Simulation summary

Task: estimate the r2SCAN result for an Au_i center in α-Ga2O3 (remark: the spin is unsure; a lower state may be missing; the guest may have taken a host atom's site).
Answer: number of unpaired electrons in the +5 charge state 0.0, number of unpaired electrons in the +4 charge state 1, number of unpaired electrons in the +2 charge state 1, μ_Au in the PAW sphere at defect charge state q = +4 0.39 μ_B and μ_Au in the PAW sphere at defect charge state q = +2 0.55 μ_B

Task: estimate the r2SCAN result for the V_Cu-F_i associate in tetragonal Al2Cu (space group I4/mcm, tetragonal) (in a hole beside the vacant site) (remark: not checked against measurements).
Answer: formation energy relative to that of another arrangement of the same pair -0.17 eV, ΔEf relative to the most stable F site (Cu-rich limit set by E_f = 0 for a native defect) 1.43 eV, ΔEf relative to the most stable F site (Al-rich limit set by E_f = 0 for a native defect) 0.54 eV and relative formation energy of F (most stable site = 0) at chemical potentials midway between the two limits 0.98 eV

Q: What does HSE06 give for a Si vacancy with added 4 H near the interface of HfO2/SiO2 on Si0.75Ge0.25(001) strained to Si (3.1 Å into the Si0.75Ge0.25 from interface 1, the upper (001) face of Si0.75Ge0.25 against SiO2) (remark: one site in one model; the defect moves or rebonds away from this site; not checked against measurements)?
A: The binding energy (positive if bound) relative to 4 separate atoms of interstitial H 6.6 Å into the Si0.75Ge0.25 (Fermi level at mid-gap of Si0.75Ge0.25) is 9.25 eV and the binding energy (positive if bound) relative to 4 separate atoms of interstitial H 6.6 Å into the Si0.75Ge0.25 (Fermi level at the CBM of Si0.75Ge0.25) is 6.85 eV.

Q: What does HISS give for an O vacancy near the interface of amorphous La2O3 on amorphous SiO2 (2.4 Å into the amorphous La2O3 from interface 1, total charge 0, reaction: the O vacancy + H2 → 2 H on its cations) (remark: one path at one site in one model; a doubtful saddle; no saddle lies above both ends; a lower spin state wasn't relaxed; not checked against measurements)?
A: The barrier height for the reverse reaction is 1.82 eV.